First-principles data

With PBEsol+SOC, we obtain for CuCo2Ti3 (P4/mmm, tetragonal) a density of electronic states g(E) within roughly 0.4 eV on either side of the Fermi level of 1.239 states/eV per atom, a maximum spin magnetic moment on a single atom of 0.446 μ_B and a maximum absolute m_orb over all atomic sites of 0.022 μ_B.
With MS-B86bl, we obtain for ordered Ba0.5Ca0.5Mo2O4 (Amm2, orthorhombic) (uniaxial [001] strain of +3.6%, laterally clamped) a density of electronic states g(E) within roughly 0.4 eV on either side of the Fermi level of 0.322 states/eV per atom.
Calculations on BiNi6Sb (Cmmm, orthorhombic) with hybrid DFT (HSE06) (remark: doubtful: it relaxed to a cell whose proportions differ from the given one's by over 8%) yield a density of electronic states g(E) within roughly 0.4 eV on either side of the Fermi level of 0.483 states/eV per atom, a highest Γ-point phonon frequency of the simulation cell of 246.4 cm^-1 and a Ni3Sb–Ni3Bi mixing energy (I4/mmm endmembers as reference) of 2.198 meV atom⁻¹.
With DFT (r2SCAN), we obtain for Bi2Sc6SbS3 (C2/m, monoclinic) (-1.6% [010] uniaxial strain) a density of electronic states g(E) within roughly 0.4 eV on either side of the Fermi level of 0.475 states/eV per atom, an E_strained − E_unstrained of 1.869 meV atom⁻¹ and a uniaxial stress (+ tensile, − compressive) of -1.734 GPa.